- methylated a-SiO₂ slab modeling SiOCH, bearing 2.8 Si-CH₃ groups and 1.4 OH groups per nm², reaction benzaldehyde → C7H6O(CH3)* (in which the surface's Si-C bond parts, with what it took from the surface in brackets), supercell area of 1.45 nm²: r2SCAN+rVV10 (remark: this method missed its lab check on barriers; one patch of a glass that a learned potential made; the slab may have a lower form) E_TS relative to the separated reactants 2.06 eV